r²SCAN gives the (0001) surface of Li2TiTeO6 [R-3] an ionization potential (IP) of 6.9 eV.

RPBE with the computational hydrogen electrode predicts that Ir3Ag on Ir(111) has an ORR overpotential η_ORR of 1.00 V and a hydrogen evolution overpotential of 0.26 V.

r²SCAN+rVV10 predicts that MoH2 [P63mc] has a total magnetic moment per atom of 0.0 μB/atom.

r²SCAN+rVV10 gives cubic ReSeS [F-43m] a total magnetic moment per atom of 0.0 μB/atom.

HSE predicts that trigonal NbIO6 [P312] has a theoretical direct band gap of 3.17 eV.

r²SCAN predicts that AcCuSe2 [Pnma] has a ΔHf of -1.6 eV per atom.

HSE (33% exact exchange) with charged-cell correction predicts that GeO2, doped with 10^15.1 cm⁻³ Al, grown at 1000 °C with anion share 1 and 10^0 bar of hydrogen, annealed at 1000 °C (remark: hydrogen from H2 or its compound with the anion, whichever gives it the lower chemical potential) has an acceptor ionization energy of 0.692 eV.

PBEsol predicts that MoS2: monolayer MoS2 with 1 C and 1 H added, and 3 S removed, structure 90d070 has a total energy change from the initial state of 0.43 eV.

r²SCAN ΔSCF with a full core hole predicts that the F–Si(CH2)–O–Si–H dimer under a strain of +2% has a Si 2p XPS shift of the right-hand atom of 1.13 eV.

GGA-PBE gives a hexagonal AcIr2B2(10-11) slab [P6_222] a γ_surf of 1.3 J/m^2.

RPBE predicts that Pd/Pt/Au(111) at 200 °C has a d-band center of -1.58 eV and an energy of the most favorable exchange with the second layer of -0.06 eV.

r²SCAN+rVV10 gives monoclinic TiO(SO4) [C2/c] a total magnetic moment per atom of 0.0 μB/atom.

r²SCAN gives Si: the Si(001) surface with 1 As, 1 P, 1 Si and 2 H added, structure b2ad48 a total energy change from the initial state of -1.04 eV.

LDA (charged gate) gives Br|Si5|CCH at +2.1% strain with 16×10¹² holes per cm² an electric-field-induced band gap shift of -26 meV, a gate voltage of -2.11 V and a capacitance-equivalent oxide thickness of 1.39 nm.

r²SCAN gives cubic Ir3Ga [Pm-3m] a total magnetic moment per atom of 0.0 μB/atom.

HSE gives rhombohedral CsCaP [R-3m] a theoretical direct band gap of 2.02 eV.